First-principles data

Al2Ti3O5 (aluminum titanium oxide) (space group P-1, #2)
functional: r2SCAN+U
formation energy: -2.62 eV/atom

BiSb2Se5 (space group P6_3/mmc, #194)
functional: r2SCAN+rVV10
formation energy: -0.22 eV/atom

CoSc2VN4 (space group P-1)
functional: DFT (r2SCAN)
formation energy: -1.33 eV/atom

ZrNbSe (zirconium niobium selenide) (space group P4/nmm, #129)
functional: DFT (r2SCAN)
formation energy: -0.95 eV/atom

SrBC2 (space group P21/c)
functional: r2SCAN+rVV10
formation energy: -0.28 eV/atom

PbTi11N11 (lead titanium nitride) (space group P4/nmm, #129)
functional: DFT (r2SCAN)
formation energy: -1.79 eV/atom

FeAlSi (iron aluminum silicide) (space group P4mm, #99)
functional: DFT (r2SCAN)
formation energy: -0.17 eV/atom

BaCuGaP2 (barium copper gallium phosphide) (space group I-4m2, #119)
functional: DFT (r2SCAN)
formation energy: -0.71 eV/atom

TlBiFe4O9 (thallium bismuth iron oxide) (space group Pmc2_1, #26)
functional: DFT (r2SCAN)
formation energy: -1.39 eV/atom

RbTc4O8 (space group I4/m)
functional: DFT (r2SCAN)
formation energy: -1.66 eV/atom

Y7Ge (space group C2/m)
functional: DFT (r2SCAN)
formation energy: -0.22 eV/atom

Ge2WO5 (space group P2_1/c, #14)
functional: DFT (r2SCAN)
formation energy: -1.63 eV/atom

Zr-Fe-Al compound ZrFeAl4 (space group Cmme, #67)
functional: DFT (r2SCAN)
formation energy: -0.41 eV/atom

Hf2Co3As (hafnium cobalt arsenide) (space group P6_3/mmc, #194)
functional: DFT (r2SCAN)
formation energy: -0.44 eV/atom

CrIrSi2 (chromium iridium silicide) (space group P2_1/c, #14)
functional: DFT (r2SCAN)
formation energy: -0.48 eV/atom

BiTaO5 (bismuth tantalum oxide) (space group Cc, #9)
functional: DFT (r2SCAN)
formation energy: -1.92 eV/atom

AlSnAsO4 (space group Pnnm, #58), treated as non-magnetic
functional: r2SCAN+rVV10
formation energy: -2.10 eV/atom

HfHO (space group P-4m2, #115)
functional: r2SCAN+rVV10
formation energy: -2.15 eV/atom

PtSnO (platinum tin oxide) (space group R32, #155)
functional: r2SCAN+rVV10
formation energy: -0.81 eV/atom

AgSbTe (space group P-3m1, #164)
functional: r2SCAN+rVV10
formation energy: -0.04 eV/atom

LaYTiO5 (lanthanum yttrium titanium oxide) (space group Pnma, #62)
functional: DFT (r2SCAN)
formation energy: -3.70 eV/atom

Ag16Zn15MnF48 (space group I4/mmm)
functional: DFT (r2SCAN)
formation energy: -2.00 eV/atom

Ti3Co2GeC3 (space group P4/mmm, #123)
functional: DFT (r2SCAN)
formation energy: -0.62 eV/atom

Cu2Zr6O13 (copper zirconium oxide) (space group P-1, #2), treated as non-magnetic
functional: DFT (r2SCAN)
formation energy: -3.19 eV/atom

Ti-V-Cr-Bi compound Ti5VCrBi (space group Pmm2, #25)
functional: DFT (r2SCAN)
formation energy: 0.01 eV/atom

Ag2RhSiSe5 (space group P-1, #2)
functional: r2SCAN+rVV10
formation energy: -0.36 eV/atom

LaSmSiO5 (space group C2/c, #15)
functional: r2SCAN+rVV10
formation energy: -3.64 eV/atom

Fe2Ni2Ir (space group Pmmn)
functional: DFT (r2SCAN)
formation energy: -0.09 eV/atom

TiSi2N4 (space group P-3m1, #164)
functional: DFT (r2SCAN)
formation energy: -1.32 eV/atom

Sr3NiO5 (strontium nickel oxide) (space group Pnma, #62)
functional: r2SCAN+U
formation energy: -2.29 eV/atom

PtHf2S5 (platinum hafnium sulfide) (space group C2/m, #12)
functional: r2SCAN+rVV10
formation energy: -1.38 eV/atom

SrAl3B (strontium aluminum boride) (space group Pmmm, #47)
functional: DFT (r2SCAN)
formation energy: -0.30 eV/atom